| Compound | Space group | Theory | AFQMC correction to E_coh [eV/atom] |
|---|---|---|---|
| Mg2ZnN2 | I4/mmm | AFQMC on cohesion (against r2SCAN) | -0.10 |